Computed values

Q: What does transition-state theory on ωB97M-V//r2SCAN+rVV10 give for the reaction O-[C5H13O2Si]* + Hf(NEtMe)4 → O-Hf(NEtMe)3* + [C5H13O2Si]NEtMe (Hf(NEtMe)4 = tetrakis(ethylmethylamido)hafnium) at a full inhibitor layer of trimethoxy(propyl)silane (bound by Si(nPr)(OMe)3 + H* → SiC5H13O2* + CH4O; 2.8 per nm²), less one molecule per cell, on OH-terminated amorphous SiO$_{2}$ (4.1 OH nm⁻²) (1.45 nm² supercell, gas pressure 10 Pa) (remark: not checked against measurements; crowded by its periodic images; one patch of a glass that a learned potential made; the slab has a lower form; with estimated vibrations)?
A: The log10 of the net rate per site in s⁻¹ at 150 °C, ignoring competing reactions is -18.3, the log10 of the net rate per site in s⁻¹ at 250 °C, ignoring competing reactions is -16.3 and the log10 of the net rate per site in s⁻¹ at 350 °C, ignoring competing reactions is -14.9.

Q: What does transition-state theory on r2SCAN+rVV10 give for the reaction N-H* + Mo(C6H6)2 → N-Mo(C6H6)(C6H6·H)* on AlN(0001) with 75% of the surface Al atoms bearing NH$_{2}$ and 25% bearing NH$_{3}$ (1.00 nm² supercell, gas pressure 10 Pa) (remark: this method missed its lab check on sticking probabilities; a lower path may exist; a structure isn't fully relaxed; an upper limit; other bonds change too; the polar slab has an unscreened field; the product can fall back, so it assumes a further step that takes 1 s; with estimated vibrations)?
A: The log10 of the net rate per site in s⁻¹ at 150 °C, ignoring competing reactions is -36.0, the log10 of the net rate per site in s⁻¹ at 250 °C, ignoring competing reactions is -30.4, the log10 of the net rate per site in s⁻¹ at 350 °C, ignoring competing reactions is -27.6 and the log10 of the net rate per site in s⁻¹ at 450 °C, ignoring competing reactions is -25.6.

Task: estimate the transition-state theory on HSE06-D3(BJ)//r2SCAN+rVV10 result for the reaction O-H* + Ru(EtCp)2 → O-Ru(EtCp)* + EtCpH (Ru(EtCp)2 = bis(ethylcyclopentadienyl)ruthenium) at a full inhibitor layer of butanethiol (bound by BuSH + OH* → C4H9S* + H2O; 3.0 per nm²) on hydroxylated monoclinic ZrO$_{2}$($\bar{1}$11) with 4.5 bridging OH nm⁻² (1.33 nm² supercell, gas pressure 10 Pa) (remark: not checked against measurements; from a constrained structure, not a true saddle; other bonds change too; with estimated vibrations).
Answer: log10 of the net rate per site in s⁻¹ at 150 °C, ignoring competing reactions -36.1, log10 of the net rate per site in s⁻¹ at 250 °C, ignoring competing reactions -29.6 and log10 of the net rate per site in s⁻¹ at 350 °C, ignoring competing reactions -25.1

Q: What does transition-state theory on rev-vdW-DF2//r2SCAN+rVV10 give for the reaction HCOOH → CHO2* + H* (by C-H scission, on the surface's metal atoms) on bare TiN(100) (1.16 nm² cell, gas at 10 Pa) (remark: this method missed its lab check on sticking probabilities; assumes that the H is carried off; with estimated vibrations)?
A: The log10 of the net rate per site in s⁻¹ at 150 °C, ignoring competing reactions is -2.2, the log10 of the net rate per site in s⁻¹ at 250 °C, ignoring competing reactions is -1.7, the log10 of the net rate per site in s⁻¹ at 350 °C, ignoring competing reactions is -1.5 and the log10 of the net rate per site in s⁻¹ at 450 °C, ignoring competing reactions is -1.2.

Task: estimate the transition-state theory on rev-vdW-DF2//r2SCAN+rVV10 result for the reaction HfCp(NMe2)3 → C11H22HfN3* + H* (by C-H scission; HfCp(NMe2)3 = (cyclopentadienyl)tris(dimethylamido)hafnium) at a full inhibitor layer of butanethiol (bound by BuSH → C4H9S* + ½ H2; 5.7 per nm²), less one molecule per cell, on bare Ru(0001) (1.57 nm² cell, gas at 10 Pa) (remark: not checked against measurements; a higher saddle may lie on the way; a product has no bond to the surface, and might desorb; an unconfirmed saddle; assumes that the H is carried off; with estimated vibrations).
Answer: log10 of the net rate per site in s⁻¹ at 150 °C, ignoring competing reactions -29.6, log10 of the net rate per site in s⁻¹ at 250 °C, ignoring competing reactions -25.3 and log10 of the net rate per site in s⁻¹ at 350 °C, ignoring competing reactions -22.3

Task: estimate the transition-state theory on ωB97M-V//r2SCAN+rVV10 result for the reaction O-H* + HfI4 → O-HfI3* + HI at a full inhibitor layer of aniline (bound by aniline + OH* → C6H6N* + H2O; 4.2 per nm²) on OH-terminated amorphous HfO$_{2}$ (6.7 OH nm⁻²) (1.19 nm² supercell, gas pressure 10 Pa) (remark: not checked against measurements; a higher saddle may lie on the way; one patch of a glass that a learned potential made; other bonds change too; with estimated vibrations).
Answer: log10 of the net rate per site in s⁻¹ at 150 °C, ignoring competing reactions -20.7, log10 of the net rate per site in s⁻¹ at 250 °C, ignoring competing reactions -17.1 and log10 of the net rate per site in s⁻¹ at 350 °C, ignoring competing reactions -14.7

Task: estimate the transition-state theory on rev-vdW-DF2//r2SCAN+rVV10 result for the reaction HfCl4 → HfCl3* + Cl* at a full inhibitor layer of acetylacetone (enol) (bound by Hacac → C5H7O2* + ½ H2; 2.7 per nm²), less one molecule per cell, on bare Cu(111) slab (1.48 nm² supercell, gas pressure 10 Pa) (remark: not checked against measurements; its electronic state is in doubt; the product can fall back, so it assumes a further step that takes 1 s; with estimated vibrations).
Answer: log10 of the net rate per site in s⁻¹ at 150 °C, ignoring competing reactions -11.2, log10 of the net rate per site in s⁻¹ at 250 °C, ignoring competing reactions -8.9 and log10 of the net rate per site in s⁻¹ at 350 °C, ignoring competing reactions -7.4

Q: What does transition-state theory on rev-vdW-DF2//r2SCAN+rVV10 give for the reaction SiMe3(OMe) → SiMe3* + OMe* (SiMe3(OMe) = methoxytrimethylsilane) on OH-terminated amorphous Al$_{2}$O$_{3}$ (7.2 OH nm⁻²) (1.11 nm² supercell, gas pressure 10 Pa) (remark: this method missed its lab check on sticking probabilities; one patch of a glass that a learned potential made; the product can fall back, so it assumes a further step that takes 1 s; the product is barely a minimum; the slab has a lower form; with estimated vibrations)?
A: The log10 of the net rate per site in s⁻¹ at 150 °C, ignoring competing reactions is -16.4, the log10 of the net rate per site in s⁻¹ at 250 °C, ignoring competing reactions is -16.2, the log10 of the net rate per site in s⁻¹ at 350 °C, ignoring competing reactions is -16.1 and the log10 of the net rate per site in s⁻¹ at 450 °C, ignoring competing reactions is -15.9.